DFT results

| formula | case | functional | remark | stable charge with the Fermi level at the VBM of Si [e] | stable charge with the Fermi level at the CBM of Si [e] |
|---|---|---|---|---|---|
| Si vacancy near the interface of nitrided SiO2 on Si(110) | 8.4 Å into the Si from interface 1, at a site bonded to 4 Si | HSE06 | one site in one model; shallow levels aren't counted | 1 | -2 |